First-principles data

r²SCAN predicts that KBa2BiO5 [Immm, #71] ((010) in-plane biaxial strain of -1%) has a calculated bandgap of 2.10 eV. HSEsol gives MgY2HfO6 [R-3, #148] (lattice fixed to that of MgLa2HfO6) (remark: without LO-TO splitting) a highest phonon wavenumber at q = 0 (without LO–TO splitting) of 676 cm^-1. r²SCAN predicts that LiNbO2 [P63/mmc] (-2% uniaxial strain along [11-20]) has a calculated bandgap of 1.71 eV. r2SCAN+D3(BJ) gives Y4Se3SCl4 [Fmm2] a unit cell dimension a of 8.057 Å, a b lattice parameter of 11.09 Å, a cell length c of 15.07 Å, a crystal density of 3.779 g cm⁻³, an average distance from each atom to its closest neighbor of 2.705 Å and a shortest center-to-vertex distance in the Y coordination polyhedron of 2.655 Å. PET-OMat-S+D3(BJ) (machine-learned potential) predicts that AgCuIn2Te4 [I-4] has a cell volume per atom of 31.6 Å3/atom. r²SCAN predicts that Mo3Ir [Pm-3n, #223] (at 2.5 GPa) has a DOS within ~0.2 eV of E_F of 1.027 states/eV per atom. PBEsol on HSE06 bands+SOC predicts that Ca3SSe2 [P-3m1, #164] has a 300 K electron mobility averaged over x, y and z of 69.13 cm² V⁻¹ s⁻¹, an electron mobility perpendicular to the c axis at 300 K of 69.35 cm² V⁻¹ s⁻¹, an electron mobility along the c axis at 300 K of 68.69 cm² V⁻¹ s⁻¹, a hole mobility μ_h at 300 K (averaged over directions) of 37.48 cm² V⁻¹ s⁻¹, a hole mobility in the ab plane at 300 K of 43.86 cm² V⁻¹ s⁻¹ and a c-axis hole mobility at 300 K of 24.72 cm² V⁻¹ s⁻¹. HSE predicts that ScZr3 [P4/mmm, #123] (lattice fixed to that of YZr3) has a lowest optical phonon frequency at Γ (imaginary shown as negative) of 69.26 cm^-1. revTPSS predicts that CaTiCu2Ge [I-4m2] (on the lattice of CaTiIr2Ge) has a calculated bandgap of 0.00 eV. r²SCAN predicts that Rb3AuI2 [Immm, #71] (remark: without LO-TO splitting) has a highest phonon wavenumber at q = 0 (without LO–TO splitting) of 87 cm^-1. vdW-DF-cx gives SrHfNiAs2 [I-4m2, #119] a lowest optical phonon frequency at Γ (imaginary shown as negative) of 81.88 cm^-1. mBEEF predicts that TiNbVW [F-43m, #216] has a DOS within ~0.2 eV of E_F of 1.603 states/eV per atom and a Fermi-surface average of v_F of 3.891 10⁵ m/s. r²SCAN gives PdIn2F6 [Fm-3m] a crystal density of 4.805 g cm⁻³, an average distance from each atom to its closest neighbor of 2.165 Å, a unit cell dimension a of 8.537 Å and a mean bond length between the In site and its 12 nearest neighbours of 3.026 Å. SG4 gives SrLa2Ag [P4mm] a cell volume per atom of 33.1 Å3/atom. HSE gives SrRhSn [P4/nmm] a cell volume per atom of 25.8 Å3/atom. GGA-PBEsol predicts that NbCoNiAl [F-43m] (-1% uniaxial strain along [111]) (remark: without LO-TO splitting) has a highest phonon wavenumber at q = 0 (without LO–TO splitting) of 327 cm^-1.